## ScTa₂C₃ in #71
r²SCAN results
bulk modulus: 282 GPa

## Au₇InGa₃Rh₃O₁₄ in #147
Boltzmann equation in r2SCAN results
ratio of the best direction's lattice thermal conductivity to the worst's at 300 K by the Boltzmann equation in r2SCAN: 1.58
lattice thermal conductivity in its worst direction at 300 K by the Boltzmann equation in r2SCAN: 11.02 W/(m K)
mean width of the phonons, as a share of their frequency, at 300 K by the Boltzmann equation in r2SCAN: 1.15 %
mean lattice thermal conductivity at 300 K by the Boltzmann equation in r2SCAN: 13.16 W/(m K)
mean lattice thermal conductivity in r2SCAN at 300 K in grains of 50 nm: 5.5 W/(m K)

## SrPt₂Ge₂ in #139
r²SCAN results
formation energy: -0.79 eV per atom

## Zn₃As₂ in #63, temperature: 300
Boltzmann equation in PET-MAD, on a structure that the potential relaxed and DFT didn't results
mean lattice thermal conductivity at 300 K by the Boltzmann equation in a learned potential: 1.37 W/(m K)
lattice thermal conductivity in its best direction at 300 K by the Boltzmann equation in a learned potential: 1.92 W/(m K)
lattice thermal conductivity in its worst direction at 300 K by the Boltzmann equation in a learned potential: 0.97 W/(m K)
ratio of the best direction's lattice thermal conductivity to the worst's at 300 K by the Boltzmann equation in a learned potential: 1.97
mean lattice thermal conductivity with one isotope of each element at 300 K by the Boltzmann equation in a learned potential: 1.38 W/(m K)
mean width of the phonons, as a share of their frequency, at 300 K by the Boltzmann equation in a learned potential: 7.88 %
measured: Zn3As2 (phase not stated): thermal conductivity 2.2 W/(m K) (300 K)